First-principles data

At the r²SCAN level, the CdSn4Se5 (100) surface in I4/m (14.0 Å thick layer) shows an electron affinity of 3.84 eV. At the r²SCAN level, a neutral vacant P site (site 3 of 4) in ordered In0.125Ga0.875P in Amm2 (vs. pure elements, 32 atoms/cell) shows a formation energy of 3.79 eV. According to mBEEF, a neutral Si-on-Ge antisite in Ni5GeSi in P4/mmm (28-atom cell) has a density of states within about 0.4 eV of the Fermi level of 0.449 states/eV per atom. At the HSE06 level, neutral interstitial S in ordered Cd0.2Zn0.8S0.2Se0.8 in I-4m2 (vs. pure elements, 30 atoms/cell) (remark: doubtful: it includes the strain energy of another functional's geometry) shows a formation energy of 1.70 eV.